Computed values

At the PBEsol at r²SCAN's lattice level, the N<sub>C</sub>-Vac<sub>Si</sub> complex in 4H-SiC [P6<sub>3</sub>mc] (4H structure, net charge -3, Cs-symmetric geometry) shows a mean N–Si distance (defect N to 3 Si neighbours) of 1.767 angstrom.
At the HSE06 at r²SCAN's lattice level, the N<sub>Si</sub>-Te<sub>Si</sub> complex in c-Si (+1 charge state, C_3v configuration) shows a ⟨d(N–Si)⟩ (defect N, 3 neighbors, 64-site cell, 1 k-point) of 1.836 angstrom.
According to DFT-r2SCAN, interstitial N in β-Si3N4 [P63/m] (charge -3, C3h symmetry) has a mean N–Si distance (defect N to 3 Si neighbours) of 1.741 angstrom and a total magnetic moment (spin contribution) of 0 μB.